When AlAg (space group P4/mmm) is calculated with revPBE (remark: doubtful: it includes the strain energy of another functional's geometry), the ΔE_mix vs. Fm-3m Al and Fm-3m Ag is -4.928 meV atom⁻¹.